compound  case  method  remark  result
hydroxylated rutile SnO2(110) with terminal OH groups at 4.7 per nm² and bridging OH groups at 4.7 per nm²  Ga atom (in C2H6Ga; bonded to 2 C, and to 2 O of the surface) of the adsorbed product of the step O-H* + GaMe3 → O-GaMe2* + CH4, adsorbate coverage of 0.78 per nm²  r2SCAN on r2SCAN+rVV10 geometries  the product may have lower forms  Bader charge of Ga (ground state) 1.48 e; Bader charge of Ga (with the core hole, counting its charge) 1.80 e; adsorbate's gain of Bader electrons with the core hole (which overstates the charge transfer) 0.26
wurtzite aluminium nitride  complex of substitutional Y on the Al site and substitutional Si on the Al site, charge 0, spin 1/2, about C1 symmetry, nucleus: Al with 4 N at 1.86 to 1.96 Å, 2.97 Å from the atom with the most spin  r2SCAN on HSE06 geometries  the isotropic part lacks core polarization  isotropic ²⁷Al hyperfine coupling a 8.75 MHz; axial ²⁷Al hyperfine coupling b (A∥ = a + 2b) 6.88 MHz